Simulation summary

r²SCAN gives Cu at the Ru position (next to 6 Co and 6 Ru) in Co$_{3}$Ni$_{2}$Ru$_{2}$ (R3m) (with 25% copper) a lattice parameter along the a axis of 2.544 angstrom, a c-axis lattice parameter of 43.49 angstrom, a mean dopant-site bond length (CN = 12) of 2.548 angstrom and a per-atom volume change ΔV/V$_{0}$ of -1.643 %.
r²SCAN predicts that O at the N position (site 3 of 3) in CN$_{5}$Nb$_{2}$Ti$_{4}$ (C2/m) (substitution level 1/15) has a lattice parameter along the a axis of 10.16 angstrom, a lattice constant b of 3.040 angstrom, a c-axis lattice parameter of 8.634 angstrom, a mean dopant-site bond length (CN = 6) of 2.262 angstrom and a per-atom volume change ΔV/V$_{0}$ of 0.271 %.
r²SCAN predicts that Co$_{3}$Si (Pm-3m) has a lattice parameter along the a axis of 3.517 angstrom.
r²SCAN gives Ag substituting for Sr in SrSnSeTe (Pmm2) (1 in 8) a lattice parameter along the a axis of 4.449 angstrom, a lattice constant b of 6.284 angstrom, a c-axis lattice parameter of 4.783 angstrom, a mean dopant-site bond length (CN = 6) of 3.272 angstrom and a per-atom volume change ΔV/V$_{0}$ of -1.341 %.
r²SCAN gives Na substituting for Si (site 3 of 5) in SiC (P3m1) (1 in 35) a lattice parameter along the a axis of 3.093 angstrom, a c-axis lattice parameter of 12.65 angstrom, a mean dopant-site bond length (CN = 4) of 2.209 angstrom and a per-atom volume change ΔV/V$_{0}$ of 1.405 %.
r²SCAN predicts that Rh$_{5}$Sc$_{4}$Zr (P4/mmm) has a lattice parameter along the a axis of 3.191 angstrom, a c-axis lattice parameter of 16.51 angstrom, a density of 7.762 g/cm³, an average nearest-neighbour interatomic distance of 2.786 angstrom and a shortest interatomic contact of 2.769 angstrom.
r²SCAN predicts that CdCsLiO$_{2}$ (C2/m) has a lattice parameter along the a axis of 11.53 angstrom, a lattice constant b of 3.681 angstrom and a c-axis lattice parameter of 8.384 angstrom.
PBEsol predicts that Al at the Sc position (4-fold site) in AgSc$_{5}$Se$_{8}$ (I-4m2) (substitution level 1/10) has a lattice parameter along the a axis of 7.820 angstrom, a c-axis lattice parameter of 11.08 angstrom, a mean dopant-site bond length (CN = 4) of 2.439 angstrom and a per-atom volume change ΔV/V$_{0}$ of -1.635 %.
r²SCAN predicts that BS$_{2}$Se$_{3}$Y$_{6}$ (C2/m) has a lattice parameter along the a axis of 6.863 angstrom, a lattice constant b of 11.88 angstrom, a c-axis lattice parameter of 6.984 angstrom, a density of 5.217 g/cm³, an average nearest-neighbour interatomic distance of 2.696 angstrom and a conventional-cell β of 109.0 degrees.
r²SCAN predicts that C at the As position (site 6 of 6) in Al$_{2}$As$_{3}$In (P1) (substitution level 1/12) has a lattice parameter along the a axis of 4.040 angstrom, a lattice constant b of 6.997 angstrom, a c-axis lattice parameter of 10.77 angstrom, a mean dopant-site bond length (CN = 4) of 2.158 angstrom and a per-atom volume change ΔV/V$_{0}$ of -4.587 %.
r²SCAN+D3(BJ) gives HfZrSe3Te (Pm) a lattice parameter along the a axis of 6.581 angstrom, a lattice constant b of 3.813 angstrom and a c-axis lattice parameter of 12.74 angstrom.
r²SCAN predicts that Zn substituting for Al in Y2Cu4AlGe3 (P-4m2) (1 in 4) has a lattice parameter along the a axis of 4.008 angstrom, a c-axis lattice parameter of 10.33 angstrom, a mean dopant-site bond length (CN = 4) of 2.466 angstrom and a per-atom volume change ΔV/V$_{0}$ of -0.062 %.
r²SCAN gives Sn at the vanadium position in B$_{2}$VW$_{2}$ (P4/mbm) (substitution level 1/6) a lattice parameter along the a axis of 5.917 angstrom, a c-axis lattice parameter of 3.149 angstrom, a mean dopant-site bond length (CN = 4) of 2.473 angstrom and a per-atom volume change ΔV/V$_{0}$ of 1.976 %.
r²SCAN predicts that vanadium at the Ti position in B11 AgTi (substitution level 1/16) has a lattice parameter along the a axis of 2.893 angstrom, a c-axis lattice parameter of 8.129 angstrom, a mean dopant-site bond length (CN = 12) of 2.846 angstrom and a per-atom volume change ΔV/V$_{0}$ of -0.770 %.
r²SCAN gives Li at the Mg position (next to 5 S and 1 Se) in Mg$_{4}$Pb$_{4}$S$_{7}$Se (C2/m) (substitution level 1/8) a lattice parameter along the a axis of 26.50 angstrom, a lattice constant b of 3.948 angstrom, a c-axis lattice parameter of 6.835 angstrom, a mean dopant-site bond length (CN = 6) of 2.754 angstrom and a per-atom volume change ΔV/V$_{0}$ of -0.686 %.
HSE06 gives Cd$_{2}$Mg$_{2}$STe$_{3}$ (C2) a lattice parameter along the a axis of 14.11 angstrom, a lattice constant b of 6.322 angstrom and a c-axis lattice parameter of 6.326 angstrom.
r²SCAN predicts that Sr4PtPd5P6 (Immm) has a lattice parameter along the a axis of 4.196 angstrom, a lattice constant b of 4.229 angstrom and a c-axis lattice parameter of 34.37 angstrom.
HSE06 predicts that Zr at the Ti position (site 1 of 2) in Ba$_{4}$O$_{10}$Ti$_{3}$ (Fmm2) (substitution level 1/6) has a lattice parameter along the a axis of 5.723 angstrom, a lattice constant b of 29.25 angstrom, a c-axis lattice parameter of 5.744 angstrom, a mean dopant-site bond length (CN = 6) of 2.091 angstrom and a per-atom volume change ΔV/V$_{0}$ of 1.794 %.
r²SCAN gives Zr2CoNiSb2 (I-42d) a lattice parameter along the a axis of 6.091 angstrom, a c-axis lattice parameter of 12.18 angstrom, a density of 7.994 g/cm³, an average nearest-neighbour interatomic distance of 2.627 angstrom and a shortest interatomic contact of 2.619 angstrom.
r²SCAN predicts that Ni substituting for As (site 1 of 2) in Sc4As3Te (P63/mmc) (1 in 18) has a lattice parameter along the a axis of 3.931 angstrom, a c-axis lattice parameter of 25.78 angstrom, a mean dopant-site bond length (CN = 6) of 2.718 angstrom and a per-atom volume change ΔV/V$_{0}$ of -0.439 %.
r²SCAN predicts that SeTi$_{2}$ (C2/m) has a lattice parameter along the a axis of 13.86 angstrom, a lattice constant b of 3.449 angstrom, a c-axis lattice parameter of 9.117 angstrom, a density of 5.326 g/cm³, an average nearest-neighbour interatomic distance of 2.609 angstrom and a conventional-cell β of 90.97 degrees.
r²SCAN gives Ga substituting for In (site 3 of 5) in In8PAs7 (Amm2) (1 in 16) a lattice parameter along the a axis of 4.285 angstrom, a lattice constant b of 17.12 angstrom, a c-axis lattice parameter of 12.10 angstrom, a mean dopant-site bond length (CN = 4) of 2.474 angstrom and a per-atom volume change ΔV/V$_{0}$ of -1.384 %.
r²SCAN gives Ge$_{4}$HfN$_{8}$Si (R3m) a lattice parameter along the a axis of 5.888 angstrom and a c-axis lattice parameter of 14.39 angstrom.
r²SCAN gives Zn substituting for Al (next to 12 Ti) in Ti8Al3 (C2/m) (1 in 9) a lattice parameter along the a axis of 9.355 angstrom, a lattice constant b of 3.911 angstrom, a c-axis lattice parameter of 10.23 angstrom, a mean dopant-site bond length (CN = 12) of 2.864 angstrom and a per-atom volume change ΔV/V$_{0}$ of -0.395 %.